DFT results

crystal & case & functional & remark & lattice kinetic energy of the slab at time 1.2 fs [eV] & lattice kinetic energy of the slab at time 9.2 fs [eV] & lattice kinetic energy of the slab at time 17.3 fs [eV] & lattice kinetic energy of the slab at time 25.4 fs [eV] & lattice kinetic energy of the slab at time 34.2 fs [eV] & lattice kinetic energy of the slab at time 37.3 fs [eV] \\
\hline
Si(100)-(2×1), with one Br on each dimer atom & one impact of a neutral 25 eV Br atom, incident along the normal, aimed at a point 0.1 Å from the highest Si atom, on a line that passes 0.77 Å from Br 2.1 Å above the top and 0.10 Å from Si at the top, slab at 0 K, depths below the host's highest atom, negative above it & r²SCAN molecular dynamics & one trajectory, not a mean & 0.00 & 0.00 & 0.00 & 0.02 & 1.38 & 4.29 \\